DFT results

zinc-blende GaAs, $\mathrm{B_{Ga}}$-$\mathrm{Cu_{Ga}}$ associate, net charge 0 e / r2SCAN (remark: such values missed their lab check; the ground state's spin is unsure; one k-point can split like atoms by about 0.3 eV) / initial-state ΔBE(As 3d) vs. defect-free crystal (single atom at r = 1.1 Å from defect center) 0.03 eV / initial-state E$_B$(defective) − E$_B$(pristine) for As 3d, averaged over 2 atoms 2.9 Å from the defect center 0.15 eV / arsenic 3d initial-state core-level shift (CLS) in binding energy with respect to the pristine crystal, for the one atom with the lower value among 2 inequivalent types 3.1 Å from the center of the defect -0.40 eV / As 3d BE shift vs. defect-free bulk in the initial-state approximation (single atom 3.1 Å from the defect centre, higher-valued of 2 environments at this distance) -0.01 eV / initial-state ΔBE(As 3d) vs. defect-free crystal (single atom at r = 3.9 Å from defect center) 0.18 eV / initial-state ΔBE(As 3d) vs. defect-free crystal (single atom at r = 4.2 Å from defect center) -0.23 eV